Relaxed structures from a DFT study of Sb at the Σ5 (310)[001] symmetric tilt grain boundary in bcc Mo

They can include metastable forms and reference structures, such as a clean host or a free molecule. Learned potentials proposed many of the starting structures, and made any amorphous part.

A periodic cell (Mo129Sb), relaxed in r2SCAN with the first 15 atoms held:
130
Lattice="7.8769 4.9818 0 -7.8769 4.9818 0 0 0 26.3914" pbc="T T T"
Mo -4.726 4.444 0
Mo -1.575 4.444 0
Mo 1.575 4.444 0
Mo 4.726 4.444 0
Mo 0 9.426 0
Mo -1.998 1.502 1.194
Mo 1.153 1.502 1.194
Mo -3.573 6.484 1.194
Mo -0.422 6.484 1.194
Mo 2.728 6.484 1.194
Mo -1.153 1.502 25.198
Mo 1.998 1.502 25.198
Mo -2.728 6.484 25.198
Mo 0.422 6.484 25.198
Mo 3.573 6.484 25.198
Mo -3.468 3.497 2.107
Mo -0.319 3.496 2.107
Mo 2.832 3.497 2.108
Mo -1.895 8.479 2.105
Mo 1.257 8.479 2.108
Mo -0.338 0.485 3.103
Mo -5.064 5.467 3.103
Mo -1.914 5.468 3.102
Mo 1.238 5.467 3.102
Mo 4.388 5.467 3.105
Mo -1.906 2.494 4.107
Mo 1.244 2.494 4.107
Mo -3.481 7.476 4.108
Mo -0.329 7.477 4.108
Mo 2.821 7.476 4.105
Mo -6.631 4.481 5.09
Mo -3.48 4.479 5.089
Mo -0.329 4.477 5.088
Mo 2.822 4.481 5.091
Mo 5.972 4.48 5.089
Mo -0.333 1.489 6.082
Mo -5.06 6.474 6.082
Mo -1.909 6.47 6.076
Mo 1.243 6.47 6.077
Mo 4.393 6.47 6.083
Mo -5.058 3.488 7.08
Mo -1.906 3.486 7.09
Mo 1.241 3.489 7.088
Mo 4.393 3.489 7.089
Mo -0.333 8.471 7.088
Mo -6.634 5.481 8.085
Mo -3.484 5.474 8.065
Mo -0.327 5.474 8.062
Mo 2.823 5.476 8.087
Mo 5.973 5.478 8.085
Mo -1.903 7.465 9.044
Mo 1.257 7.466 9.042
Mo -3.483 2.473 9.06
Mo -0.322 2.478 9.063
Mo 2.82 2.479 9.069
Mo -1.935 4.473 10.044
Mo -5.079 4.473 10.061
Mo 1.242 4.484 10.075
Mo 4.394 4.496 10.077
Mo -0.342 9.478 10.075
Mo -3.49 6.46 11.014
Mo -0.297 6.472 10.973
Mo -1.886 1.483 11.084
Mo 1.256 1.48 11.078
Mo 2.846 6.465 11.087
Mo -3.577 3.464 11.986
Mo -0.397 3.472 11.967
Mo 2.744 3.483 12.006
Mo 1.157 8.447 11.982
Mo -1.993 8.479 11.985
Mo 0.022 0.526 13.197
Mo -4.741 5.504 13.169
Mo 1.599 5.503 13.221
Mo 4.713 5.508 13.19
Sb -1.573 5.668 13.194
Mo -2.747 3.472 14.425
Mo 0.432 3.461 14.407
Mo 3.576 3.463 14.411
Mo -1.15 8.477 14.408
Mo 1.989 8.463 14.387
Mo -1.259 1.483 15.306
Mo 1.888 1.484 15.306
Mo 3.478 6.462 15.313
Mo -2.845 6.471 15.418
Mo 0.346 6.46 15.376
Mo -4.388 4.486 16.317
Mo -1.211 4.474 16.348
Mo 1.931 4.475 16.33
Mo 5.071 4.498 16.317
Mo 0.335 9.479 16.314
Mo -2.824 2.479 17.328
Mo 0.337 2.474 17.331
Mo 3.474 2.484 17.349
Mo -1.243 7.465 17.347
Mo 1.911 7.462 17.321
Mo -5.968 5.477 18.306
Mo -2.818 5.475 18.332
Mo 0.339 5.475 18.328
Mo 3.489 5.481 18.308
Mo 6.635 5.479 18.308
Mo -4.389 3.489 19.305
Mo -1.241 3.487 19.301
Mo 1.909 3.49 19.312
Mo 5.062 3.49 19.304
Mo 0.336 8.472 19.302
Mo 0.334 1.488 20.309
Mo -4.392 6.471 20.315
Mo -1.24 6.47 20.315
Mo 1.91 6.474 20.309
Mo 5.06 6.47 20.309
Mo -5.968 4.48 21.301
Mo -2.817 4.476 21.304
Mo 0.334 4.479 21.304
Mo 3.485 4.481 21.302
Mo 6.636 4.48 21.303
Mo -1.242 2.494 22.284
Mo 1.908 2.493 22.287
Mo -2.818 7.476 22.284
Mo 0.333 7.477 22.284
Mo 3.485 7.476 22.285
Mo 0.34 0.485 23.287
Mo -4.388 5.467 23.29
Mo -1.237 5.468 23.29
Mo 1.913 5.466 23.288
Mo 5.065 5.466 23.288
Mo -2.832 3.496 24.286
Mo 0.318 3.496 24.287
Mo 3.47 3.496 24.286
Mo -1.255 8.479 24.288
Mo 1.896 8.478 24.285

A periodic cell (Mo129Sb), relaxed in r2SCAN with the first 15 atoms held:
130
Lattice="7.8769 4.9818 0 -7.8769 4.9818 0 0 0 26.3914" pbc="T T T"
Mo -4.726 4.444 0
Mo -1.575 4.444 0
Mo 1.575 4.444 0
Mo 4.726 4.444 0
Mo 0 9.426 0
Mo -1.998 1.502 1.194
Mo 1.153 1.502 1.194
Mo -3.573 6.484 1.194
Mo -0.422 6.484 1.194
Mo 2.728 6.484 1.194
Mo -1.153 1.502 25.198
Mo 1.998 1.502 25.198
Mo -2.728 6.484 25.198
Mo 0.422 6.484 25.198
Mo 3.573 6.484 25.198
Mo -3.467 3.495 2.107
Mo -0.317 3.496 2.108
Mo 2.833 3.496 2.108
Mo -1.892 8.478 2.107
Mo 1.258 8.479 2.108
Mo -0.337 0.484 3.104
Mo -5.062 5.466 3.099
Mo -1.912 5.467 3.105
Mo 1.238 5.465 3.099
Mo 4.39 5.464 3.105
Mo -1.902 2.492 4.107
Mo 1.248 2.494 4.108
Mo -3.478 7.473 4.11
Mo -0.328 7.473 4.108
Mo 2.824 7.475 4.108
Mo -6.628 4.478 5.093
Mo -3.477 4.476 5.088
Mo -0.325 4.477 5.091
Mo 2.828 4.477 5.094
Mo 5.976 4.475 5.089
Mo -0.328 1.485 6.084
Mo -5.05 6.465 6.078
Mo -1.903 6.468 6.095
Mo 1.245 6.464 6.073
Mo 4.398 6.467 6.085
Mo -5.051 3.479 7.092
Mo -1.902 3.482 7.089
Mo 1.251 3.481 7.096
Mo 4.399 3.479 7.08
Mo -0.327 8.459 7.076
Mo -6.621 5.471 8.074
Mo -3.478 5.464 8.069
Mo -0.319 5.465 8.074
Mo 2.824 5.471 8.08
Mo 5.976 5.475 8.073
Mo 1.266 7.441 9.049
Mo -3.466 2.477 9.071
Mo -0.321 2.478 9.07
Mo 2.824 2.465 9.061
Mo -1.896 7.454 9.07
Mo 4.363 4.492 10.038
Mo -0.293 9.485 10.013
Mo -5.051 4.473 10.066
Mo -1.905 4.458 10.075
Mo 1.248 4.474 10.078
Mo -3.486 6.405 11.034
Mo -0.271 6.415 11.025
Mo -1.874 1.467 11.08
Mo 1.269 1.48 11.077
Mo 2.839 6.456 11.083
Mo -3.567 3.466 11.998
Mo -0.409 3.475 12.004
Mo 2.718 3.467 12.023
Sb -1.934 8.441 12.009
Mo 1.187 8.466 11.98
Mo 0.037 0.562 13.229
Mo -4.696 5.528 13.205
Mo -1.557 5.514 13.202
Mo 1.579 5.524 13.211
Mo 4.709 5.591 13.268
Mo -2.739 3.503 14.392
Mo 0.398 3.486 14.405
Mo 3.519 3.503 14.432
Mo 1.995 8.473 14.393
Mo -1.194 8.457 14.514
Mo -1.27 1.504 15.326
Mo 1.876 1.491 15.31
Mo -2.859 6.467 15.336
Mo 0.308 6.482 15.321
Mo 3.46 6.487 15.327
Mo -4.405 4.505 16.318
Mo -1.247 4.509 16.323
Mo 1.9 4.505 16.318
Mo 5.054 4.505 16.337
Mo 0.328 9.486 16.331
Mo -2.828 2.496 17.327
Mo 0.323 2.493 17.325
Mo 3.472 2.495 17.334
Mo 1.895 7.48 17.333
Mo -1.252 7.474 17.35
Mo -5.977 5.496 18.311
Mo -2.827 5.49 18.312
Mo 0.321 5.491 18.314
Mo 3.472 5.493 18.313
Mo 6.623 5.491 18.313
Mo -4.403 3.5 19.303
Mo -1.253 3.499 19.302
Mo 1.898 3.501 19.303
Mo 5.051 3.497 19.307
Mo 0.325 8.482 19.305
Mo 0.324 1.499 20.311
Mo -4.405 6.479 20.308
Mo -1.252 6.478 20.314
Mo 1.901 6.48 20.311
Mo 5.05 6.481 20.311
Mo -5.974 4.488 21.301
Mo -2.824 4.487 21.301
Mo 0.326 4.488 21.301
Mo 3.475 4.487 21.302
Mo 6.627 4.487 21.303
Mo -1.249 2.502 22.284
Mo 1.901 2.502 22.283
Mo -2.825 7.483 22.285
Mo 0.327 7.484 22.285
Mo 3.477 7.483 22.283
Mo 0.334 0.491 23.287
Mo -4.392 5.473 23.287
Mo -1.241 5.473 23.287
Mo 1.91 5.472 23.286
Mo 5.06 5.473 23.288
Mo -2.836 3.5 24.286
Mo 0.315 3.5 24.286
Mo 3.466 3.499 24.286
Mo -1.26 8.482 24.286
Mo 1.89 8.481 24.286

A periodic cell (Mo129Sb), relaxed in r2SCAN with the first 15 atoms held:
130
Lattice="7.8769 4.9818 0 -7.8769 4.9818 0 0 0 26.3914" pbc="T T T"
Mo -4.726 4.444 0
Mo -1.575 4.444 0
Mo 1.575 4.444 0
Mo 4.726 4.444 0
Mo 0 9.426 0
Mo -1.998 1.502 1.194
Mo 1.153 1.502 1.194
Mo -3.573 6.484 1.194
Mo -0.422 6.484 1.194
Mo 2.728 6.484 1.194
Mo -1.153 1.502 25.198
Mo 1.998 1.502 25.198
Mo -2.728 6.484 25.198
Mo 0.422 6.484 25.198
Mo 3.573 6.484 25.198
Mo -3.467 3.497 2.11
Mo -0.317 3.497 2.104
Mo 2.835 3.497 2.109
Mo -1.892 8.479 2.108
Mo 1.26 8.479 2.101
Mo -0.334 0.487 3.105
Mo -5.061 5.467 3.107
Mo -1.91 5.468 3.107
Mo 1.242 5.47 3.105
Mo 4.392 5.468 3.105
Mo -1.898 2.497 4.109
Mo 1.255 2.498 4.112
Mo -3.476 7.478 4.109
Mo -0.327 7.479 4.113
Mo 2.827 7.479 4.109
Mo -6.62 4.481 5.085
Mo -3.472 4.486 5.101
Mo -0.326 4.481 5.086
Mo 2.827 4.482 5.094
Mo 5.98 4.481 5.093
Mo -0.321 1.488 6.09
Mo -5.049 6.472 6.076
Mo -1.897 6.473 6.079
Mo 1.251 6.471 6.09
Mo 4.403 6.472 6.083
Mo -5.051 3.487 7.085
Mo -1.892 3.486 7.079
Mo 1.255 3.488 7.09
Mo 4.403 3.493 7.084
Mo -0.319 8.47 7.089
Mo -6.623 5.47 8.075
Mo -3.467 5.478 8.088
Mo -0.307 5.468 8.076
Mo 2.835 5.485 8.088
Mo 5.985 5.486 8.084
Mo 2.805 2.502 9.035
Mo -1.853 7.486 9.03
Mo -3.466 2.455 9.067
Mo -0.317 2.474 9.067
Mo 1.261 7.457 9.069
Mo -5.078 4.442 10.042
Mo -1.863 4.429 10.029
Mo 1.256 4.5 10.086
Mo 4.397 4.49 10.081
Mo -0.316 9.486 10.081
Mo -1.861 1.481 11.075
Mo 1.292 1.481 11.083
Sb -3.428 6.445 11.134
Mo -0.32 6.467 11.084
Mo 2.84 6.471 11.089
Mo -3.522 3.466 11.98
Mo -0.387 3.471 12.002
Mo 2.712 3.527 12.03
Mo -1.943 8.547 12.027
Mo 1.172 8.454 12.005
Mo -0.008 0.55 13.195
Mo -1.527 5.47 13.247
Mo 1.585 5.534 13.218
Mo 4.734 5.571 13.205
Mo -4.744 5.481 13.32
Mo -2.748 3.455 14.408
Mo 0.414 3.476 14.403
Mo 3.552 3.499 14.421
Mo -1.161 8.448 14.397
Mo 1.968 8.455 14.408
Mo -1.265 1.477 15.329
Mo 1.882 1.479 15.326
Mo -2.848 6.463 15.316
Mo 0.302 6.458 15.331
Mo 3.456 6.466 15.329
Mo -4.4 4.491 16.33
Mo -1.253 4.489 16.322
Mo 1.899 4.49 16.321
Mo 5.055 4.491 16.321
Mo 0.324 9.475 16.328
Mo -2.832 2.482 17.329
Mo 0.315 2.487 17.332
Mo 3.468 2.483 17.327
Mo -1.261 7.462 17.324
Mo 1.893 7.463 17.329
Mo -5.983 5.479 18.308
Mo -2.831 5.479 18.306
Mo 0.319 5.481 18.314
Mo 3.471 5.479 18.311
Mo 6.619 5.478 18.313
Mo -4.406 3.489 19.304
Mo -1.254 3.488 19.3
Mo 1.897 3.489 19.302
Mo 5.047 3.489 19.301
Mo 0.319 8.47 19.301
Mo 0.322 1.488 20.309
Mo -4.404 6.471 20.309
Mo -1.253 6.47 20.307
Mo 1.897 6.47 20.31
Mo 5.048 6.471 20.309
Mo -5.978 4.48 21.3
Mo -2.827 4.481 21.3
Mo 0.325 4.479 21.301
Mo 3.476 4.481 21.301
Mo 6.626 4.479 21.3
Mo -1.25 2.495 22.282
Mo 1.9 2.495 22.282
Mo -2.827 7.478 22.283
Mo 0.324 7.476 22.281
Mo 3.475 7.478 22.283
Mo 0.334 0.485 23.287
Mo -4.393 5.468 23.287
Mo -1.243 5.467 23.286
Mo 1.908 5.468 23.287
Mo 5.059 5.468 23.287
Mo -2.835 3.497 24.286
Mo 0.315 3.496 24.286
Mo 3.466 3.497 24.285
Mo -1.261 8.478 24.285
Mo 1.891 8.478 24.286

A periodic cell (Mo129Sb), relaxed in r2SCAN with the first 15 atoms held:
130
Lattice="7.8769 4.9818 0 -7.8769 4.9818 0 0 0 26.3914" pbc="T T T"
Mo -4.726 4.444 0
Mo -1.575 4.444 0
Mo 1.575 4.444 0
Mo 4.726 4.444 0
Mo 0 9.426 0
Mo -1.998 1.502 1.194
Mo 1.153 1.502 1.194
Mo -3.573 6.484 1.194
Mo -0.422 6.484 1.194
Mo 2.728 6.484 1.194
Mo -1.153 1.502 25.198
Mo 1.998 1.502 25.198
Mo -2.728 6.484 25.198
Mo 0.422 6.484 25.198
Mo 3.573 6.484 25.198
Mo -3.471 3.5 2.11
Mo -0.322 3.497 2.108
Mo 2.83 3.499 2.109
Mo -1.896 8.479 2.114
Mo 1.255 8.478 2.113
Mo -0.34 0.487 3.106
Mo -5.069 5.472 3.111
Mo -1.917 5.47 3.108
Mo 1.234 5.468 3.108
Mo 4.388 5.47 3.108
Mo -1.912 2.496 4.114
Mo 1.241 2.496 4.114
Mo -3.482 7.478 4.107
Mo -0.336 7.482 4.12
Mo 2.81 7.479 4.106
Mo -6.638 4.48 5.09
Mo -3.487 4.478 5.101
Mo -0.335 4.48 5.095
Mo 2.815 4.481 5.1
Mo 5.967 4.479 5.092
Mo -0.339 1.492 6.08
Mo -5.062 6.471 6.09
Mo -1.916 6.467 6.084
Mo 1.24 6.469 6.087
Mo 4.382 6.47 6.088
Mo -5.06 3.478 7.089
Mo -1.915 3.497 7.098
Mo 1.236 3.497 7.095
Mo 4.376 3.479 7.087
Mo -0.342 8.461 7.095
Mo 5.916 5.505 8.039
Mo -6.606 5.501 8.053
Mo -3.487 5.474 8.09
Mo -0.336 5.45 8.09
Mo 2.807 5.471 8.09
Mo -1.958 7.407 9.044
Mo -3.485 2.491 9.079
Mo -0.335 2.471 9.09
Mo 2.806 2.487 9.084
Mo 1.272 7.423 9.058
Mo -5.082 4.483 10.09
Mo -1.931 4.491 10.09
Mo 1.241 4.488 10.088
Mo 4.388 4.488 10.083
Sb -0.367 9.463 10.084
Mo -1.929 1.531 11.121
Mo 1.289 1.516 11.131
Mo -3.476 6.453 11.09
Mo -0.331 6.46 11.07
Mo 2.826 6.453 11.082
Mo -3.581 3.484 12.014
Mo -0.416 3.508 12.012
Mo 2.734 3.491 12.013
Mo -2.047 8.436 12.056
Mo 1.2 8.39 12.065
Mo 0.015 0.541 13.24
Mo -4.717 5.535 13.216
Mo -1.564 5.531 13.199
Mo 1.599 5.535 13.217
Mo 4.732 5.527 13.216
Mo -2.713 3.483 14.395
Mo 0.444 3.483 14.393
Mo 3.58 3.476 14.406
Mo -1.158 8.459 14.41
Mo 2.013 8.465 14.408
Mo -1.247 1.481 15.314
Mo 1.901 1.477 15.323
Mo -2.825 6.465 15.323
Mo 0.329 6.466 15.321
Mo 3.483 6.463 15.329
Mo -4.374 4.495 16.324
Mo -1.228 4.493 16.311
Mo 1.919 4.495 16.319
Mo 5.071 4.495 16.326
Mo 0.347 9.477 16.323
Mo -2.812 2.486 17.326
Mo 0.339 2.487 17.322
Mo 3.49 2.486 17.326
Mo -1.235 7.466 17.322
Mo 1.915 7.467 17.327
Mo -5.962 5.483 18.309
Mo -2.812 5.482 18.308
Mo 0.338 5.481 18.307
Mo 3.489 5.482 18.31
Mo 6.64 5.482 18.307
Mo -4.387 3.49 19.3
Mo -1.237 3.492 19.297
Mo 1.913 3.492 19.3
Mo 5.063 3.491 19.3
Mo 0.338 8.473 19.299
Mo 0.336 1.491 20.306
Mo -4.39 6.472 20.307
Mo -1.239 6.473 20.306
Mo 1.911 6.473 20.307
Mo 5.062 6.473 20.307
Mo -5.965 4.482 21.299
Mo -2.814 4.482 21.298
Mo 0.337 4.482 21.298
Mo 3.487 4.482 21.299
Mo 6.638 4.483 21.299
Mo -1.241 2.498 22.28
Mo 1.909 2.497 22.281
Mo -2.816 7.479 22.281
Mo 0.334 7.479 22.281
Mo 3.485 7.479 22.28
Mo 0.339 0.488 23.285
Mo -4.387 5.47 23.285
Mo -1.236 5.47 23.285
Mo 1.914 5.47 23.286
Mo 5.066 5.471 23.285
Mo -2.831 3.498 24.283
Mo 0.32 3.498 24.283
Mo 3.47 3.498 24.284
Mo -1.256 8.481 24.285
Mo 1.893 8.48 24.285

A slab (Mo130Sb), relaxed in r2SCAN with the first 15 atoms held:
131
Lattice="7.8769 4.9818 0 -7.8769 4.9818 0 0 0 37.72" pbc="T T F"
Mo -1.161 1.522 17.173
Mo 1.989 1.522 17.173
Mo -2.737 6.504 17.173
Mo 0.414 6.504 17.173
Mo 3.565 6.504 17.173
Mo -4.721 4.457 18.357
Mo -1.57 4.457 18.357
Mo 1.581 4.457 18.357
Mo 4.732 4.457 18.357
Mo 0.005 9.439 18.357
Mo -1.973 1.498 19.564
Mo 1.178 1.498 19.564
Mo -3.548 6.48 19.564
Mo -0.397 6.48 19.564
Mo 2.754 6.48 19.564
Mo -2.833 3.418 6.492
Mo 0.318 3.418 6.492
Mo 3.469 3.418 6.492
Mo -1.258 8.399 6.492
Mo 1.893 8.399 6.492
Mo -1.261 1.581 7.282
Mo 1.89 1.581 7.282
Mo -2.836 6.563 7.282
Mo 0.315 6.563 7.282
Mo 3.465 6.563 7.282
Mo -4.412 4.515 8.246
Mo -1.262 4.515 8.246
Mo 1.889 4.515 8.246
Mo 5.04 4.515 8.246
Mo 0.314 9.496 8.246
Mo -2.833 2.507 9.289
Mo 0.317 2.507 9.289
Mo 3.468 2.507 9.289
Mo -1.258 7.489 9.289
Mo 1.893 7.489 9.289
Mo -5.985 5.495 10.256
Mo -2.834 5.495 10.256
Mo 0.317 5.495 10.256
Mo 3.467 5.495 10.256
Mo 6.618 5.495 10.256
Mo -4.406 3.513 11.27
Mo -1.256 3.513 11.27
Mo 1.895 3.513 11.27
Mo 5.046 3.513 11.27
Mo 0.32 8.494 11.27
Mo 0.314 1.522 12.264
Mo -4.412 6.504 12.265
Mo -1.261 6.504 12.265
Mo 1.89 6.504 12.264
Mo 5.04 6.504 12.264
Mo -5.987 4.512 13.257
Mo -2.836 4.512 13.257
Mo 0.315 4.512 13.257
Mo 3.466 4.512 13.257
Mo 6.616 4.512 13.257
Mo -1.257 2.524 14.249
Mo 1.894 2.524 14.249
Mo -2.832 7.506 14.249
Mo 0.319 7.506 14.249
Mo 3.469 7.506 14.249
Mo 0.325 0.514 15.246
Mo -4.402 5.496 15.247
Mo -1.251 5.496 15.247
Mo 1.901 5.496 15.247
Mo 5.051 5.496 15.246
Mo -2.843 3.522 16.249
Mo 0.308 3.522 16.249
Mo 3.459 3.522 16.249
Mo -1.267 8.504 16.249
Mo 1.883 8.504 16.249
Mo -3.453 3.494 20.468
Mo -0.302 3.493 20.468
Mo 2.848 3.493 20.467
Mo -1.877 8.476 20.47
Mo 1.274 8.475 20.469
Mo -0.314 0.48 21.475
Mo -5.04 5.462 21.474
Mo -1.889 5.462 21.474
Mo 1.262 5.462 21.475
Mo 4.412 5.462 21.474
Mo -1.88 2.493 22.483
Mo 1.271 2.494 22.486
Mo -3.456 7.474 22.483
Mo -0.304 7.475 22.485
Mo 2.845 7.474 22.485
Mo -6.6 4.478 23.464
Mo -3.451 4.478 23.462
Mo -0.298 4.478 23.462
Mo 2.851 4.478 23.462
Mo 6.004 4.478 23.463
Mo -0.294 1.486 24.46
Mo -5.026 6.468 24.46
Mo -1.874 6.469 24.457
Mo 1.278 6.47 24.464
Mo 4.43 6.469 24.457
Mo -5.029 3.486 25.464
Mo -1.876 3.484 25.456
Mo 1.273 3.486 25.467
Mo 4.421 3.484 25.456
Mo -0.302 8.468 25.463
Mo -6.602 5.475 26.467
Mo -3.455 5.476 26.453
Mo -0.301 5.475 26.456
Mo 2.85 5.475 26.456
Mo 6.004 5.476 26.453
Mo -3.453 2.473 27.449
Mo -1.862 7.455 27.449
Mo -0.296 2.484 27.466
Mo 2.857 2.484 27.466
Mo 1.281 7.454 27.472
Mo -5.02 4.458 28.441
Mo -1.882 4.468 28.405
Mo 1.282 4.472 28.441
Mo 4.447 4.468 28.404
Mo -0.291 9.439 28.441
Mo -1.879 1.485 29.46
Mo 1.283 1.479 29.485
Mo -3.435 6.466 29.46
Mo -0.289 6.465 29.494
Mo 2.853 6.465 29.494
Mo -3.445 3.514 30.413
Mo 2.905 3.541 30.45
Mo -1.874 8.493 30.413
Mo 1.279 8.486 30.45
Mo -0.348 3.54 30.45
Mo -0.282 0.443 31.24
Mo -5.03 5.426 31.242
Mo -1.917 5.375 31.226
Mo 4.484 5.371 31.225
Mo 1.282 5.408 31.265
Sb 1.28 2.505 32.502

A slab (Mo129Sb), relaxed in r2SCAN with the first 15 atoms held:
130
Lattice="7.8769 4.9818 0 -7.8769 4.9818 0 0 0 37.72" pbc="T T F"
Mo -1.161 1.522 17.173
Mo 1.989 1.522 17.173
Mo -2.737 6.504 17.173
Mo 0.414 6.504 17.173
Mo 3.565 6.504 17.173
Mo -4.721 4.457 18.357
Mo -1.57 4.457 18.357
Mo 1.581 4.457 18.357
Mo 4.732 4.457 18.357
Mo 0.005 9.439 18.357
Mo -1.973 1.498 19.564
Mo 1.178 1.498 19.564
Mo -3.548 6.48 19.564
Mo -0.397 6.48 19.564
Mo 2.754 6.48 19.564
Mo -2.815 3.399 6.491
Mo 0.336 3.399 6.491
Mo 3.487 3.399 6.492
Mo -1.239 8.381 6.491
Mo 1.911 8.381 6.491
Mo -1.243 1.564 7.281
Mo 1.908 1.564 7.281
Mo -2.818 6.545 7.281
Mo 0.333 6.545 7.281
Mo 3.483 6.546 7.281
Mo -4.395 4.498 8.244
Mo -1.245 4.498 8.244
Mo 1.906 4.498 8.244
Mo 5.057 4.498 8.244
Mo 0.331 9.48 8.244
Mo -2.818 2.492 9.289
Mo 0.333 2.492 9.289
Mo 3.484 2.492 9.289
Mo -1.243 7.474 9.289
Mo 1.908 7.474 9.289
Mo -5.97 5.481 10.255
Mo -2.819 5.481 10.255
Mo 0.331 5.481 10.255
Mo 3.482 5.481 10.255
Mo 6.633 5.481 10.255
Mo -4.393 3.5 11.269
Mo -1.242 3.5 11.269
Mo 1.908 3.5 11.269
Mo 5.059 3.5 11.269
Mo 0.333 8.482 11.269
Mo 0.326 1.511 12.264
Mo -4.4 6.493 12.264
Mo -1.25 6.493 12.264
Mo 1.901 6.492 12.264
Mo 5.052 6.492 12.264
Mo -5.977 4.502 13.257
Mo -2.826 4.502 13.257
Mo 0.325 4.502 13.257
Mo 3.475 4.502 13.256
Mo 6.626 4.502 13.257
Mo -1.249 2.517 14.248
Mo 1.902 2.517 14.248
Mo -2.824 7.498 14.248
Mo 0.326 7.498 14.248
Mo 3.477 7.499 14.248
Mo 0.331 0.509 15.246
Mo -4.396 5.491 15.246
Mo -1.245 5.491 15.247
Mo 1.906 5.491 15.247
Mo 5.056 5.49 15.246
Mo -2.839 3.519 16.25
Mo 0.312 3.518 16.249
Mo 3.463 3.519 16.248
Mo -1.263 8.501 16.25
Mo 1.888 8.501 16.25
Mo -3.457 3.492 20.471
Mo -0.306 3.492 20.471
Mo 2.845 3.494 20.469
Mo -1.882 8.474 20.466
Mo 1.268 8.476 20.47
Mo -0.321 0.477 21.474
Mo -5.046 5.462 21.474
Mo -1.896 5.461 21.474
Mo 1.254 5.46 21.474
Mo 4.405 5.46 21.475
Mo -1.892 2.491 22.489
Mo 1.258 2.489 22.479
Mo -3.466 7.471 22.486
Mo -0.316 7.47 22.486
Mo 2.836 7.471 22.479
Mo -6.615 4.475 23.463
Mo -3.464 4.472 23.463
Mo -0.313 4.471 23.463
Mo 2.839 4.476 23.463
Mo 5.989 4.471 23.461
Mo -0.313 1.478 24.454
Mo -5.037 6.465 24.461
Mo -1.888 6.462 24.459
Mo 1.26 6.465 24.46
Mo 4.414 6.46 24.455
Mo -5.042 3.478 25.455
Mo -1.896 3.483 25.491
Mo 1.248 3.479 25.456
Mo 4.406 3.482 25.466
Mo -0.322 8.462 25.465
Mo -3.473 5.465 26.449
Mo -0.322 5.465 26.449
Mo -6.625 5.468 26.46
Mo 2.831 5.467 26.46
Mo 5.98 5.465 26.462
Mo -3.473 2.467 27.443
Mo -0.312 2.467 27.443
Mo 2.827 2.463 27.45
Mo 1.264 7.445 27.448
Mo -1.894 7.449 27.46
Mo -5.038 4.438 28.427
Mo 1.254 4.439 28.428
Mo 4.41 4.459 28.442
Mo -0.318 9.44 28.441
Mo -1.893 4.471 28.493
Mo -3.495 6.478 29.426
Mo -0.293 6.477 29.425
Mo -1.894 1.461 29.498
Mo 1.261 1.477 29.489
Mo 2.826 6.46 29.487
Mo -3.491 3.503 30.366
Mo -0.306 3.504 30.366
Mo 2.814 3.559 30.425
Mo 1.268 8.539 30.425
Mo -1.897 8.476 30.49
Mo -0.312 0.378 31.237
Mo -5.022 5.417 31.235
Mo 1.227 5.415 31.236
Mo 4.399 5.364 31.238
Sb -1.897 5.589 31.676
